Computed values

Within RPBE//r²SCAN+rVV10, the etch step Cl2(g) → Cl (on a further H) + Cl (on the site's own Si and its neighbour Si), with the surface's Si-Si (the named bond) and Si-H parted, which frees HCl (the first reaction of Cl2 near the Si-Si chain bond of (*Si)(*SiH)SiCl2; once the site has reacted with 1 HCl) on H-terminated Si(110) (one H per surface Si atom) (1.25 nm² cell) (remark: not checked against measurements) is found to have an E_ads of the reactant (negative if bound) of 0.11 eV and a ΔE (separated reactants → product) of 0.01 eV.
The etch step (*O)3Si(CH3) + HF(g) → (*O)2SiF(CH3) + *OH (HF breaking the Si-O back bond) on hydroxylated α-cristobalite SiO2(101) (4.9 OH/nm², single silanols) (1.63 nm² cell) was studied in RPBE//r²SCAN+rVV10 (remark: not checked against measurements), where its E_ads of the reactant (negative if bound) equals -0.32 eV, its ΔE (separated reactants → product) equals 1.20 eV and its energy of reaction from isolated reactants to product at the most favorable site sampled equals -0.05 eV.